Crystal  Symmetry  Case  Functional  Remark  Result
Pt2AgS3  P-3m1, trigonal  neutral antisite sulfur on the platinum sublattice (6-fold site), supercell size: 36 atoms  OFR2  -  computed gap between the highest occupied and lowest unoccupied levels 0.000 eV
Rb4CdP2  R-3m  Ge substituting for P, 1 in 8  PBEsol  -  computed gap between the highest occupied and lowest unoccupied levels 0.000 eV
Mo2S3Te  Pmm2, orthorhombic  neutral missing molybdenum atom (site 4 of 4), supercell size: 24 atoms  DD-RSH-CAM  doubtful: the k-points may have missed a band edge, or a crossing of bands  computed gap between the highest occupied and lowest unoccupied levels 0.191 eV
Na2ZnGeO4  Pc, monoclinic  substitutional nitrogen impurity at the oxygen site (site 1 of 4), site fraction 1/16  PBEsol  -  computed gap between the highest occupied and lowest unoccupied levels 0.590 eV
In4BiTe2  I41/amd, tetragonal  substitutional sulfur impurity at the tellurium site, site fraction 1/8  r2SCAN+D3(BJ)-ATM  -  computed gap between the highest occupied and lowest unoccupied levels 0.000 eV
LiMnPO5  P-1, triclinic  substitutional silicon impurity at the phosphorus site, site fraction 1/4  r2SCAN+rVV10  -  computed gap between the highest occupied and lowest unoccupied levels 0.291 eV
Pb5SnSe6  P-3m1, trigonal  neutral missing selenium atom (site 2 of 3), supercell size: 36 atoms  r2SCAN  -  computed gap between the highest occupied and lowest unoccupied levels 0.272 eV
Rb2RhF6  P-3m1  -  HSE06  -  computed gap between the highest occupied and lowest unoccupied levels 2.260 eV; max. atomic spin moment ms 0.693 μ_B
ramsdellite titanium(IV) oxide  Pnma, orthorhombic  substitutional lithium impurity at the titanium site, site fraction 1/8  r2SCAN+rVV10  -  computed gap between the highest occupied and lowest unoccupied levels 0.576 eV
HMnOCl  Cmc21, orthorhombic  neutral antisite manganese on the chlorine sublattice, supercell size: 32 atoms  BEEF-vdW  -  computed gap between the highest occupied and lowest unoccupied levels 0.272 eV
Ag3PSe4  P-43n  neutral O interstitial, 32-atom cell  PBEsol  -  computed gap between the highest occupied and lowest unoccupied levels 0.000 eV
Pb2Sn2S3Se  P4mm, tetragonal  -  LDA  -  computed gap between the highest occupied and lowest unoccupied levels 0.119 eV
In7NP3As3  Imm2, orthorhombic  -  r2SCAN  -  computed gap between the highest occupied and lowest unoccupied levels 0.158 eV
alpha-PbO2-type tin(IV) oxide  Pbcn, orthorhombic  substitutional sodium impurity at the tin site, site fraction 1/8  HSE06  doubtful: the k-mesh, or the interpolation on it, may be too coarse  computed gap between the highest occupied and lowest unoccupied levels 0.220 eV
SrCaCu2F8  I-4, tetragonal  -  HSE06  -  computed gap between the highest occupied and lowest unoccupied levels 5.080 eV; max. atomic spin moment ms 0.835 μ_B
Zn7S3Se4  R3m  P substituting for Se (site 2 of 4), 1 in 12  sX-LDA  -  computed gap between the highest occupied and lowest unoccupied levels 0.000 eV